{"formula": "low-density a-InGaZnO4 model with ρ = 5.53 g·cm⁻³", "case": "O atom (neighbours Zn at 1.88 Å (which has 2 O), Zn at 1.89 Å (4 O), In at 2.14 Å (5 O); 3.3 Å from the defect) at an O vacancy (charge 0; the missing O was bonded to 2 In, 1 Ga and 1 Zn; nearest metals Zn at 1.5 Å, Ga at 1.6 Å, In at 2.3 Å, In at 2.6 Å and Zn at 3.8 Å), convolved with a 1 eV broadening function, energies calibrated on the observed peak of ZnO", "xc": "LAK with a full core hole on r2SCAN geometries", "remark": "not checked against measurements; a learned potential made the glass", "peak cross-section of the O K-edge absorption (1st of 2 peaks) [Mb]": 1.03, "peak cross-section of the O K-edge absorption (2nd of 2 peaks) [Mb]": 0.51}
{"formula": "am-In2O3", "case": "O atom (bonded to 4 In at 2.13 to 2.52 Å), quenched, defect-free, sample ID 4", "xc": "HSE06 on r2SCAN geometries", "remark": "such values missed their lab check; a learned potential made the glass", "quadrupole coupling C_Q of ¹⁷O [MHz]": -2.44}
{"formula": "gaseous MoCp2(OH)", "case": "name: bis(cyclopentadienyl)(hydroxo)molybdenum", "xc": "PBE0-D3(BJ)//ωB97X-D3(BJ)", "remark": "not checked against measurements", "vertical ionization energy [eV]": 5.75, "adiabatic ionization energy [eV]": 5.61, "adiabatic electron affinity [eV]": 0.69, "anion vertical detachment energy [eV]": 0.94}
{"formula": "gaseous In(C12H22N3)(Me)2 (C12H22N3 has SMILES CN(C)Cc1ccc(CNC(C)(C)C)[n-]1)", "case": "from the crystal with space group P21/c, 4 formula units per primitive cell, hypothetical packing copied from the Al analogue", "xc": "rev-vdW-DF2", "dipole moment [D]": 2.56, "mean In-N bond length [Å]": 2.398, "mean In-C bond length [Å]": 2.176}
{"formula": "distorted, bare (100) slab of cubic TaN", "case": "surface Ta atom (bonded to 5 N, and to O of the adsorbate; 0.7 Å below the adsorbate-free surface's top heavy atom; one of 2 alike) beside intact adsorbed Mo(CO)6, surface coverage 0.65 nm⁻²", "xc": "RPBE ΔSCF on r2SCAN+rVV10 geometries", "remark": "its lab check passed, but had no case like this; the thin slab distorts; the surface is metastable, as it has a lower form; the slab is probably too thin, so it may be 0.4 eV off; its calibration, in a metal, may not carry over", "core-level Ta 4f7/2 binding energy (from the Fermi level, calibrated to one measured line) [eV]": 23.95}
{"formula": "HfNiGe", "sg": "Pnma", "case": "r2SCAN structure, axes b < a < c", "xc": "PBEsol + Boltzmann transport with a constant mean free path", "remark": "the same calculation in r2SCAN missed its lab check; so anisotropic that a polycrystal's value can lie far from the mean", "apparent carrier density from the size of the mean Hall coefficient at 295 K [×10²² cm⁻³]": 0.327, "Hall mobility at 295 K per nm of mean free path [cm²/(V s)]": 1.88}
{"formula": "isolated neutral Fe–Rh atom pair", "case": "lowest-energy electronic solution found, vs. two non-interacting atoms", "xc": "scalar-relativistic Hartree-Fock", "remark": "not checked against measurements", "interaction energy (0.6 Å apart) [eV]": 1010.3, "interaction energy (0.7 Å apart) [eV]": 546.3, "interaction energy (0.8 Å apart) [eV]": 310.5, "interaction energy (0.9 Å apart) [eV]": 184.7, "interaction energy (1 Å apart) [eV]": 113.3, "interaction energy (1.1 Å apart) [eV]": 70.83}
{"formula": "adsorbed H2O on Si(111):OH with every surface Si site bearing one OH", "case": "coverage 0.87 × 10¹⁴ cm⁻², molecular state", "xc": "RPBE-D3//r2SCAN+rVV10", "remark": "not checked against measurements; an idealized termination", "adsorption energy (negative if bound) [eV]": -0.69}
{"formula": "gaseous Ge(SH)3", "case": "name: tris(sulfanyl)germanium", "xc": "ωB97M-V//ωB97X-D3(BJ)", "S 3p share of the orbital emptied by vertical ionization [%]": 51, "Ge 4p share of the orbital emptied by vertical ionization [%]": 28, "Ge 4s share of the orbital emptied by vertical ionization [%]": 18, "root-mean-square radius of the orbital emptied by vertical ionization [Å]": 2.2}
{"formula": "amorphous Si3N4 surface with 4.3 NH2 nm⁻² and 4.3 NH nm⁻²", "case": "reaction N-H* + APTES → N-Si(OEt)2(C3H8N)* + EtOH (APTES = (3-aminopropyl)triethoxysilane), slab cell with a surface area of 1.16 nm²", "xc": "ωB97M-V//r2SCAN+rVV10", "remark": "not checked against measurements; its edge-sharing tetrahedra may be unusually reactive; one patch of a glass that a learned potential made; the slab has a lower form", "reaction energy (from the separated reactants to the adsorbed products) [eV]": -0.69, "reaction energy (from the separated reactants to the separated products) [eV]": -0.02, "reaction energy (from the separated reactants to the separated products, with the surface annealed) [eV]": -0.30, "desorption energy of the gaseous product [eV]": 0.66}
{"formula": "gas-phase reaction Zr(MeCp)2Me(OMe) + HF → Zr(MeCp)MeF(OMe) + MeCpH", "xc": "PBE0-D3(BJ)", "remark": "not checked against measurements", "reaction enthalpy at 298 K [kJ/mol]": -28.9, "reaction entropy at 298 K and 1 bar [J/(mol K)]": 69}
{"formula": "Co_4/TiN(100) (clean surface)", "case": "putative global minimum, unreacted with the surface", "xc": "r2SCAN+rVV10", "remark": "this method missed its lab check", "binding energy per atom against isolated adatoms (positive if bound) [eV]": 0.96, "energy to detach one atom as an isolated adatom [eV]": 1.52, "binding energy per atom against free atoms (positive if bound) [eV]": 3.28, "energy to split into adsorbed clusters of 2 and 2 atoms [eV]": 1.59}